Calculated properties

iron substituting for titanium at the 180-degree domain wall on (100) in tetragonal BaTiO<sub>3</sub> (with a and b clamped to SrTiO3, charge -1, defect at (0.5, 0.5, 0.5) of the non-polar parent's cell, one defect per 65 Å² of wall, wall moving held flat) was studied in LDA on r2SCAN+rVV10 geometries (remark: not checked against measurements; uncorrected for its images' field, which can attract the wall; may not be converged with the cell's length), where its ΔE‡ of the domain-wall step through the defect, easier direction equals 0.233 eV, its energy barrier for the domain wall to step through the defect in the harder direction equals 0.234 eV, its E<sub>a</sub> for domain-wall motion past the defect (overall, easy direction) equals 0.356 eV and its overall activation energy for the domain wall to cross the defect, harder direction equals 0.356 eV. Within HSE06 on r2SCAN+rVV10 geometries, Mg_Zn at the 180° (11-20) domain wall in wurtzite ZnO (the armchair inversion boundary, charge 0, one defect per 116 Å² of wall, wall moving held flat) (remark: not checked against measurements) is found to have a ΔE‡ of the domain-wall step through the defect, easier direction of 0.974 eV, an energy barrier for the domain wall to step through the defect in the harder direction of 0.975 eV, an E<sub>a</sub> for domain-wall motion past the defect (overall, easy direction) of 0.978 eV, an overall activation energy for the domain wall to cross the defect, harder direction of 0.978 eV and a clean-wall barrier for an equal wall area of 0.965 eV.